Computed values

Al3Ir [P63/mmc], free-standing 3.1 nm thick (0001) film, 24 atomic layers, both faces Al-terminated and cut 1.32 Å above the next Al/Ir layer, 300 K, current along [1-100] by PBEsol on rescaled r2SCAN geometries (remark: not checked against measurements) -> ballistic Landauer conductance per width 12.5 G₀/nm, G_ballistic/A 0.312 ×10¹⁵ S/m², conductance per unit cross section relative to bulk in the ballistic limit 1.18, conductivity normalised by its bulk value at the same constant τ 1.23, relative contribution of the majority spin channel to the total ballistic conductance 58 %
Pt [Fm-3m], free-standing 1.13 nm thick (111) film, 5 atomic layers, with 7.5 H atoms/nm² adsorbed in an ordered layer on the top face, 300 K, current along [1-21] by GGA-PBEsol (remark: not checked against measurements) -> ballistic conductance per unit width at E − EF = -0.2 eV 25.1 G₀/nm, ballistic conductance per unit width at E − EF = -0.1 eV 26.3 G₀/nm, ballistic conductance per unit width at E − EF = +0.1 eV 20.2 G₀/nm, ballistic conductance per unit width at E − EF = +0.2 eV 18.2 G₀/nm
Os₂Al₃ [I4/mmm, no. 139], free-standing (001) slab, 2.12 nm thick,, 15 atomic planes, Al termination top and bottom, bulk-truncated d12(Al–Os) = 1.26 Å, 300 K, I ∥ [010] by PBEsol + non-self-consistent spin-orbit coupling on rescaled r2SCAN geometries (remark: not checked against measurements) -> ballistic Landauer conductance per width 14.7 G₀/nm, G_ballistic/A 0.538 ×10¹⁵ S/m², conductance per unit cross section relative to bulk in the ballistic limit 0.951, conductivity normalised by its bulk value at the same constant τ 1.13